Calculated properties

Cl3I3InNa3 (P1) by r²SCAN => m_e* 0.74 m0
AuCsHgTe2 (Cmme) by r²SCAN => mean atomic volume 38 Å³/atom
Mo2NbRu9 (P-3m1) by r²SCAN => density ρ 11.66 g/cm3, mean nearest-neighbour (NN) spacing 2.693 Å, lattice constant a 5.434 Å, lattice parameter c 6.655 Å, average distance between Nb and its 12 nearest neighbours 2.733 Å, average distance between Mo and its 12 nearest neighbours 2.709 Å
Ba3La4Se9 (R3) by AM05 (remark: doubtful) => directionally averaged hole effective mass (harmonic mean) 2.101 m0
Cd4SSe3 (Pm), +0.8% biaxial strain in the (001) plane by LDA => calculated VBM–CBM gap 0.5 eV
VMo2 (I4/mmm) by PBEsol+DMFT => calculated VBM–CBM gap 0.0 eV
Si2WZr (P21/m) by optPBE-vdW => electronic density of states near the Fermi level (within about 0.2 eV) 0.417 states/eV per atom
Hf2V3Pt (R-3m) by vdW-DF-C09 => electronic density of states near the Fermi level (within about 0.2 eV) 0.837 states/eV per atom